orthorhombic GaOCl (gallium oxide chloride) [Pmmn, no. 59] | r2SCAN+rVV10 | max. phonon frequency: 748 cm^-1 | mean vibrational frequency: 296 cm^-1 | θD (from mean phonon frequency): 568 K | width of the largest phonon bandgap: 0 cm^-1 | zero-point energy: 55.1 meV per atom | constant-volume specific heat capacity at 298 K: 0.509 kJ/(kg K)
orthorhombic Na3Fe2S4 [Pnma, no. 62] | r²SCAN | max. phonon frequency: 386 cm^-1 | highest zone-center longitudinal optical phonon frequency: 386 cm^-1 | mean vibrational frequency: 190 cm^-1 | θD (from mean phonon frequency): 364 K | width of the largest phonon bandgap: 27 cm^-1 | zero-point energy: 35.3 meV per atom
ThOs2Si2 [I4/mmm] | r²SCAN | max. phonon frequency: 412 cm^-1 | mean vibrational frequency: 218 cm^-1 | θD (from mean phonon frequency): 418 K | width of the largest phonon bandgap: 147 cm^-1 | zero-point energy: 40.5 meV per atom | constant-volume specific heat capacity at 298 K: 0.166 kJ/(kg K)
tetragonal BiAlCrO6 [P4_2nm, no. 102] | r²SCAN | max. phonon frequency: 760 cm^-1 | mean vibrational frequency: 397 cm^-1 | θD (from mean phonon frequency): 762 K | width of the largest phonon bandgap: 15 cm^-1 | zero-point energy: 73.9 meV per atom | constant-volume specific heat capacity at 298 K: 0.426 kJ/(kg K)